We ran r2SCAN with HSE06 band edges on a Pd-for-Hf substitution in ordered Hf₀.₅Zr₀.₅O₂ [No. 4] (ordered phase of the alloy) and found that its ZPL energy for hole capture by the -2 charge state is 2.89 eV, its dFC (hole capture, initial charge state -2) is 1.16 eV, its average phonon energy ⟨ħω⟩ for hole trapping at a defect of charge -2 is 38 meV, its Huang–Rhys factor (lower bound) for hole capture in the -2 charge state is 30.2, its ΔEb (classical, nonradiative hole capture, q = -2) is 0.65 eV and its PL band width W(300 K) for hole capture by the -2 state is 0.63 eV.

We ran r2SCAN ΔSCF on r2SCAN+rVV10 geometries on a Hf atom (in Cl4Hf; bonded to 4 Cl, and to 2 F of the surface) of reacted HfCl4 (turned into Cl4FHf (with F from the slab, on F and Ga)) on GaN(10-10), with one F on each top Ga and one H on each top N (coverage 1.01 × 10¹⁴ cm⁻²) (remark: not checked against measurements; other products may be lower; less sure for a transition metal in a compound) and found that its Hf 4f7/2 chemical shift referenced to the hafnium atom bonded to 4 Cl in the free HfCl₄ molecule is -1.22 eV, its Hf 4f7/2 CLS in the initial-state approximation, relative to Hf bonded to 4 Cl in an isolated HfCl₄ molecule is -0.33 eV and its Hf 4f7/2 BE shift due to final-state effects, referenced to Hf with 4 bonded Cl neighbors in HfCl₄ vapor is -0.89 eV.

When a N vacancy adjacent to a Ti-for-Si substitution in beta-Si₃N₄ (N site with Si coordination number 3 and average bond distance 1.74 Å, supercell moment 1 μB for charge -2, 2 μB for charge -3) is calculated with HISS (remark: the spin is unsure; such barriers missed their lab check, and real ones can be far lower), the classical electron capture barrier at charge -2 from the configuration coordinate diagram is 0.01 eV and the Marcus barrier for electron capture in charge state -2 is 0.01 eV.

We ran r2SCAN+rVV10 on an MFM capacitor at V = 0 (film: Pca21 HfO₂ (001), both electrodes: TiN (111) with Ti termination) (8 cation planes thick, rock-salt TiN strained to fit the film, abrupt single-domain model, polarization counted from cubic fluorite, with 1/2 F added for each outermost cation at its top interface, polarized away from the top interface) (remark: not checked against measurements; includes any change in the interface's reconstruction) and found that its energy change from the stoichiometric interface (relative to F2 at 0 K, uncorrected) is -4.84 eV per F added.